Formula & Space group & Case & Theory & Remark & Result \\
\hline
TiNb$_3$O$_6$(10$\bar{1}$1) surface & #148 & - & r2SCAN+U & - & surface energy γ 0.9 J/m2 \\
CdGaAsS & R3m & (01-15) surface & r2SCAN & may be polar & surface energy γ 0.8 J/m2 \\
zinc telluride & - & - & HSE06 & - & smallest vertical energy difference, up to 5 eV, between the electron band and the next band near the conduction band edge in HSE06 2.98 eV \\
Sc4V2O9 & P-3c1 & - & r2SCAN & - & density 4.23 g/cm3; decomposition energy ΔE$_d$ (compound minus competing phases) 55 meV/atom; cohesive energy E$_c$ 6.80 eV atom⁻¹ \\
Hf$_2$CdN & #194 & - & r2SCAN & - & bulk modulus 144 GPa \\
ZnSc6S4 & C2/m & spin-orbit: if heavy & r2SCAN with the coupling to phonons & - & linear specific heat coefficient γ$_{el}$ (r2SCAN, incl. any SOC correction) 15.03 mJ/(mol K²) \\
orthorhombic yttrium indium oxide & - & - & r2SCAN & - & r2SCAN high-frequency relative permittivity 4.22 \\
YInTe$_2$ & #166 & - & r2SCAN+rVV10 & - & shear modulus G 22 GPa; Young's modulus (Y) 54 GPa \\
ZrTe$_4$ & #124 & - & optB86b-vdW & - & total magnetic moment per atom 0.0 Bohr magnetons per atom \\
Mn3O2F4 & P42/mnm & - & r2SCAN+U & - & maximum on-site magnetic moment 4.25 μ_B; saturation magnetisation μ_0M_s 0.00 T; energy gain of the FM state over the most stable alternative spin configuration -16 meV per magnetic atom \\
CuIn$_3$P$_2$S$_2$ & #42 & temperature: 600, bands: hse06, carriers: electrons, doping: 19 & AMSET without the carriers' screening of phonons (r2SCAN's bands fitted to HSE06's, with spin-orbit coupling) & - & electron mobility at 600 K (AMSET) 310 cm²/(V s); electron drift mobility along the second-best axis at T = 600 K from AMSET 322 cm²/(V s); POP share of the total electron scattering rate at 600 K (pure crystal) 97 %; Fröhlich scattering rate for electrons in the pristine material at 600 K 38.6 per ps; electron mobility at n = 10¹⁹ cm⁻³ and 600 K (AMSET) 203 cm²/(V s); electrical conductivity at an electron concentration of 10¹⁹ cm⁻³ and 600 K (AMSET) 324 S/cm \\
Ca$_2$Ru$_3$Ir$_2$B$_4$ & #69 & - & r2SCAN & - & bulk modulus 177 GPa \\